compound & system & functional & remark & result \\
\hline
Si vacancy decorated with 4 H atoms near the interface of Si$_{2}$N$_{2}$O on Si(001) & 3.5 Å from interface 1 on the Si side & DFT-HSE06 & one site in one model; a broken-symmetry spin state; not checked against measurements & passivation energy E$_{pass}$ vs. molecular H$_{2}$ (E$_{F}$ = E$_{v}$ + E$_{g}$/2 of Si, exothermic if negative) -3.89 eV \\
missing Al atom with 3 H atoms added, near the boundary of amorphous Al$_{2}$O$_{3}$ on amorphous InGaZnO$_{4}$ & z = 1.8 Å into amorphous Al$_{2}$O$_{3}$, with z = 0 at interface 1 & DFT-HSE06 & one site in one model; includes a wider rearrangement of the stack; not checked against measurements & passivation reaction energy referenced to H$_{2}$ molecules, with the Fermi level at mid-gap of amorphous InGaZnO$_{4}$ (negative = exothermic) -8.01 eV \\
a Si vacancy with added H near the interface of Si3N4 on Si(001) & 1.2 Å into the Si from interface 1 & DFT-r2SCAN & one site in one model; includes a wider rearrangement of the stack; the carrier is trapped on other atoms nearby; not checked against measurements & passivation energy E$_{pass}$ vs. molecular H$_{2}$ (E$_{F}$ = E$_{v}$ + E$_{g}$/2 of Si, exothermic if negative) -1.68 eV \\
Mg on Ga's site with added H near the interface of Al2O3 on GaN(0001) & 0.6 Å inside GaN from interface 1, Al$_{2}$O$_{3}$/GaN on the (0001) Ga face & DFT-r2SCAN & one site in one model; not checked against measurements & reaction energy ΔE of passivation by atom exchange with H$_{2}$ molecules, for a Fermi level in the middle of the GaN band gap (ΔE < 0 if exothermic) -0.52 eV \\
a Ga dangling bond (backed by three N) with added H near the interface of Si3N4 on the polar faces of GaN & 0.6 Å into the GaN from interface 1, the Ga face, (0001), of GaN against Si3N4 & DFT-HSE06 & one site in one model; a lower structure may be missing; not checked against measurements & reaction energy ΔE of passivation by atom exchange with H$_{2}$ molecules, for a Fermi level in the middle of the GaN band gap (ΔE < 0 if exothermic) -0.17 eV \\
Ti on Si's site with added H near the interface of nitrided SiO2 on the polar faces of 4H-SiC & 3.1 Å deep on the 4H-SiC side of interface 1, nitrided SiO$_{2}$/Si-face 4H-SiC(0001) & DFT-HSE06 & one site in one model; its depth differs with its charge; not checked against measurements & energy change on passivation with the atomic chemical potential set by H$_{2}$ molecules and the Fermi level at the center of the 4H-SiC bandgap (negative if energy is released) 0.29 eV \\
an O vacancy with added H near the interface of Al2SiO5 on GaN(0001) & 0.8 Å into the amorphous Al2SiO5 from interface 1, the Ga face, (0001), of GaN against Al2SiO5 & DFT-HSE06 & one site in one model; a lower structure may be missing; the passivant doesn't stay bonded at the defect; not checked against measurements & reaction energy ΔE of passivation by atom exchange with H$_{2}$ molecules, for a Fermi level in the middle of the GaN band gap (ΔE < 0 if exothermic) -0.88 eV \\
near-interface V_O plus H for Al$_{2}$O$_{3}$ on As-terminated In$_{0.5}$Ga$_{0.5}$As(001) & in amorphous Al$_{2}$O$_{3}$, 1.8 Å from interface 1, where the upper (001) face of In$_{0.5}$Ga$_{0.5}$As, terminated by As, meets Al$_{2}$O$_{3}$ & DFT-HSE06 & one site in one model; not checked against measurements & reaction energy ΔE of passivation by atom exchange with H$_{2}$ molecules, for a Fermi level in the middle of the In$_{0.5}$Ga$_{0.5}$As band gap (ΔE < 0 if exothermic) -0.49 eV \\
V_O with added H near the a-Al$_{2}$O$_{3}$/a-SiO$_{2}$ interface & z = 2.1 Å into amorphous Al$_{2}$O$_{3}$, with z = 0 at interface 1 & HISS & one site in one model; an unsure charge correction; a lower structure may be missing; not checked against measurements & passivation reaction energy referenced to H$_{2}$ molecules, with the Fermi level at mid-gap of amorphous Al$_{2}$O$_{3}$ (negative = exothermic) 0.31 eV \\
SiO$_{2}$/Si(001) & Si dangling bond (backed by three Si, a centre of the Pb family) with added H near the interface, 1.0 Å from interface 1 on the Si side & DFT-HSE06 & one site in one model; a lower structure may be missing; this method missed its lab check & passivation energy E$_{pass}$ vs. molecular H$_{2}$ (E$_{F}$ = E$_{v}$ + E$_{g}$/2 of Si, exothermic if negative) -1.23 eV \\
N vacancy with added 2 H near the interface of pseudomorphic Al0.25Ga0.75N on GaN(0001) & 1.6 Å inside GaN from interface 1, Al$_{0.25}$Ga$_{0.75}$N/GaN on the (0001) Ga face & DFT-HSE06 & one site in one model; not checked against measurements & reaction energy ΔE of passivation by atom exchange with H$_{2}$ molecules, for a Fermi level in the middle of the GaN band gap (ΔE < 0 if exothermic) 0.36 eV \\
an Al dangling bond (backed by three N) with added H near the interface of Si3N4 on the polar faces of Al0.25Ga0.75N & 0.7 Å into the Al0.25Ga0.75N from interface 1, the metal face, (0001), of Al0.25Ga0.75N against Si3N4 & HISS & one site in one model; a lower structure may be missing; not checked against measurements & reaction energy ΔE of passivation by atom exchange with H$_{2}$ molecules, for a Fermi level in the middle of the Al$_{0.25}$Ga$_{0.75}$N band gap (ΔE < 0 if exothermic) -0.08 eV \\
V_O+H near the interface of the HfO$_{2}$/SiO$_{2}$/Si(001) stack (model 2) & 1.0 Å into amorphous SiO$_{2}$ from interface 1, the upper Si(001) face against SiO$_{2}$ & HISS & one site in one model; not checked against measurements & passivation energy E$_{pass}$ vs. molecular H$_{2}$ (E$_{F}$ = E$_{v}$ + E$_{g}$/2 of Si, exothermic if negative) -0.03 eV \\
C on O's site with added H near the interface of amorphous SiO2 on amorphous InGaZnO4 & 1.7 Å into the amorphous InGaZnO4 from interface 1 & HISS & one site in one model; includes a wider rearrangement of the stack; an unsure charge correction; its depth differs with its charge; the passivant doesn't stay bonded at the defect; a nearby site is lower; a lower state of another sort isn't counted; not checked against measurements & passivation reaction energy referenced to H$_{2}$ molecules, with the Fermi level at mid-gap of amorphous InGaZnO$_{4}$ (negative = exothermic) -2.02 eV \\
O-vacancy–2H complex near the interface of an Al$_{2}$O$_{3}$ overlayer on Ge(001) & 0.4 Å into amorphous Al$_{2}$O$_{3}$ from interface 1, the upper Ge(001) face against Al$_{2}$O$_{3}$ & HISS & one site in one model; the passivant doesn't stay bonded at the defect; not checked against measurements & passivation energy E$_{pass}$ vs. molecular H$_{2}$ (E$_{F}$ = E$_{v}$ + E$_{g}$/2 of Ge, exothermic if negative) -1.22 eV \\
V_O–H pair near the orthorhombic Hf$_{0.5}$Zr$_{0.5}$O$_{2}$(100)/amorphous SiO$_{2}$ heterointerface & 1.8 Å beyond interface 1, inside orthorhombic Hf$_{0.5}$Zr$_{0.5}$O$_{2}$ & DFT-r2SCAN & one site in one model; the defect moves or rebonds away from this site; the passivant doesn't stay bonded at the defect; a nearby site is lower; a lower state of another sort isn't counted; includes a wider rearrangement of the stack; its depth differs with its charge; not checked against measurements & defect passivation reaction energy, H$_{2}$ molecule chemical-potential reference, exothermic negative, E$_{F}$ at midgap of orthorhombic Hf$_{0.5}$Zr$_{0.5}$O$_{2}$ 0.60 eV \\
Si vacancy with added H near the interface of HfO2/SiO2 on Si0.75Ge0.25(001) strained to Si & 3.1 Å from interface 1 into the Si$_{0.75}$Ge$_{0.25}$, whose upper (001) face abuts SiO$_{2}$ & DFT-HSE06 & one site in one model; the defect moves or rebonds away from this site; not checked against measurements & reaction energy ΔE of passivation by atom exchange with H$_{2}$ molecules, for a Fermi level in the middle of the Si$_{0.75}$Ge$_{0.25}$ band gap (ΔE < 0 if exothermic) -0.81 eV \\
indium dangling bond with two P neighbours and one O neighbour plus an added H atom, near a HfO$_{2}$/InP(001) (In-terminated) interface & 1.0 Å from interface 2 on the InP side, bottom cation-terminated InP(001) surface in contact with HfO$_{2}$ & HISS & one site in one model; a lower structure may be missing; not checked against measurements & reaction energy ΔE of passivation by atom exchange with H$_{2}$ molecules, for a Fermi level in the middle of the InP band gap (ΔE < 0 if exothermic) 1.05 eV \\
Hf on Ga's site with added H near the interface of amorphous Al2O3 on β-Ga2O3(-201) & 2.3 Å deep, β-Ga$_{2}$O$_{3}$ side of interface 1 & HISS & one site in one model; its depth differs with its charge; not checked against measurements & passivation reaction energy (negative if exothermic) exchanging atoms with H2 molecules (Fermi level at mid-gap of β-Ga2O3) -1.02 eV \\
near-interface V_O–H complex for SiO$_{2}$ on Si$_{0.75}$Ge$_{0.25}$(001) pseudomorphically strained to Si & z = 1.8 Å into amorphous SiO$_{2}$, with z = 0 at interface 1 & DFT-r2SCAN & one site in one model; its depth differs with its charge; not checked against measurements & reaction energy ΔE of passivation by atom exchange with H$_{2}$ molecules, for a Fermi level in the middle of the Si$_{0.75}$Ge$_{0.25}$ band gap (ΔE < 0 if exothermic) 0.59 eV \\
regular Ge-Ge bond with 2 added H atoms near the GeO$_{2}$/Ge(001) interface & 1.1 Å from interface 1 on the Ge side & HISS & one site in one model; not checked against measurements & passivation energy E$_{pass}$ vs. molecular H$_{2}$ (E$_{F}$ = E$_{v}$ + E$_{g}$/2 of Ge, exothermic if negative) 0.36 eV \\